With DFT (r2SCAN), we obtain for monazite-type SmPO4 (on the r2SCAN+D4 structure) (remark: of the electrons alone, at long wavelengths) a refractive index of 1.82 and a birefringence of 0.0661.